YScAl2N4 (space group I-4m2)
functional: r2SCAN
remark: doubtful
mean electron mass: 0.43 m_e

MnRhNiAl (space group Pmmm)
functional: PBEsol
density: 8.011 g/cm³
mean distance to the nearest neighbour: 2.529 Å
lattice constant a: 3.157 Å
lattice constant b: 3.951 Å
lattice constant c: 4.047 Å
mean distance from the Al site to its 12 nearest neighbours: 2.641 Å

C18H10Cl2As2O4 (space group P21/c)
functional: TASK
density of states within about 0.4 eV of the Fermi level: 0.070 states/eV per atom

RbCuWO4 (space group I-4), -1.5% biaxial strain in the (001) plane
functional: CHGNet 0.3.0 (machine-learned potential)
volume: 20.3 Å³/atom